Simulation summary

Q: What does r2SCAN+rVV10 with HSE06 band edges give for a hexagonal niobium nitride (10-12)/monoclinic gallium oxide (100) Schottky contact, coincidence cell 2 (remark: this method failed a lab check: a barrier's change between two metals on one substrate)?
A: The n-type Schottky barrier height is -0.0376 eV and the p-type Schottky barrier height is 4.21 eV.